Calculated properties

Calculations on NV⁻ in diamond (ε = (−0.25, −0.25, 0)%) with ΔSCF r2SCAN with Berry-phase dipoles yield a Stark dipole Δμz of 2.24 D.
Calculations on the singly negative NV centre in zinc-blende SiC subjected to a lattice strain of (+0.75, +0.75, +2) percent with ΔSCF r2SCAN with Berry-phase dipoles yield a Stark dipole Δμz of -0.115 D.
Calculations on the singly negative NV centre in zinc-blende SiC subjected to a lattice strain of (−1, −1, 0) percent with VASP (PBE, k-mesh) yield a Stark dipole Δμz of 0.276 D.